NaPbScCl6 (space group #163)
functional: r2SCAN+rVV10
distance between the nearest scandium and chlorine atoms: 2.49 Å
distance between the nearest sodium and chlorine atoms: 2.82 Å
distance between the nearest lead and chlorine atoms: 2.88 Å